GeIr2Mg4Si [#187], Al_Ge, 1/4 substitution / optPBE-vdW / density of states within about 0.4 eV of the Fermi level 0.343 states/eV per atom
As3PSi4Ta2V2 [#107] / r2SCAN+SOC / density of states within about 0.4 eV of the Fermi level 0.243 states/eV per atom
Ti6GaSn2 [P31m] / SCAN+rVV10 / density of states within about 0.4 eV of the Fermi level 0.897 states/eV per atom
AlN [P42/mnm], (110) surface, 5.6 Å film / HSE12s / ionization energy 6.8 eV; vs measured: AlN (P63mc): ionisation energy = 9.5 eV (air-exposed epitaxial film, unchanged after sputter and anneal, synchrotron ARUPS)
C3NbTi2 [#164], H_i^0, 24-atom host supercell / DFT-PBEsol / density of states within about 0.4 eV of the Fermi level 0.271 states/eV per atom
Sr2CaZn3Sn4 [C222] / DFT-r2SCAN / density of states within about 0.4 eV of the Fermi level 0.241 states/eV per atom
Ag3PTe4 [#31], (110) face, film thickness 11.3 Å / vdW-DF / ionization energy 4.9 eV
GaPd8Te2 [#2], In_Pd (next to 8 Pd and 3 Te), 1/24 substitution / DFT-PBEsol / density of states within about 0.4 eV of the Fermi level 0.432 states/eV per atom
Ca7CuPt2O12 [C2], H substituting for O (site 3 of 6), 1 in 24 / DSH (remark: doubtful) / calculated widest gap near the Fermi level 4.051 eV
Ga2InSeTe2 [#8], 2D slab, 1 ML / TASK / hole mass (harmonic mean over directions) 0.504 m_e
CuGe2MnY [#119], Vac_Mn^0, 25-atom host supercell / DFT-HSE06 / density of states within about 0.4 eV of the Fermi level 0.282 states/eV per atom / spin polarisation near the Fermi level -24.71 % / net spin moment of the cell 16.47 μB / largest spin moment on one atom 4.046 μB
Ag2Ca3F8 [#10], (001) face, film thickness 9.6 Å / HSE03+SOC (remark: doubtful: it includes the strain energy of another functional's geometry) / surface energy 0.3 J/m²
Ba3O9Ta2Ti [#164] / r2SCAN+SOC / density of states within about 0.4 eV of the Fermi level 0.252 states/eV per atom
Pd5In [R32], neutral In vacancy, 24-atom cell / DFT-r2SCAN / mean outward shift of the defect site's first shell of neighbours -0.044 Å / largest shift of a host atom 0.047 Å
Br5CsMgRb2 [#71], (100) face, film thickness 10.5 Å / DFT-r2SCAN / electron affinity 1.4 eV
Ge5Te6 [#12], (110) face, film thickness 17.5 Å / DFT-r2SCAN / mean distance to the nearest neighbour 2.718 Å / distance between the film's outermost nuclei 17.55 Å / shortest distance between two atoms 2.584 Å
AlIr2TiY [#119] / DFT (LDA) (remark: doubtful: it includes the strain energy of another functional's geometry) / formation energy -0.9 eV per atom
Ca2HfP3Pt7 [#119] / r2SCAN+D3(BJ)-ATM+SOC / density of states within about 0.4 eV of the Fermi level 0.324 states/eV per atom
N2NaTa [#122], Vac_Na^0, 32-atom cell, chemical potentials of the pure elements / MACE-MPA-0 (machine-learned potential) / formation energy 2.5 eV
AgCo2S4 [#141], P_S, 1/16 substitution / DFT-PBEsol / density of states within about 0.4 eV of the Fermi level 0.508 states/eV per atom
H2MnO7P2 [#15], Cr_Mn, 1/4 substitution / PBEsol+DMFT / largest lasting moment of a d shell in the paramagnet 4.873 μB / largest instantaneous moment of a d shell 4.886 μB
BrCsI2 [#62], (001) face, film thickness 4.8 Å / DFT-PBEsol / surface energy 0.1 J/m²
Cs2I5Li3 [#12], Te_I (3-fold site), with 20% tellurium / vdW-DF-cx / calculated widest gap near the Fermi level 2.914 eV / calculated gap between filled and empty levels 0.305 eV
Se8Sn3Zr [#10], Bi_Se (site 1 of 3), 1/16 substitution / DFT (LDA) / calculated gap between filled and empty levels 0.000 eV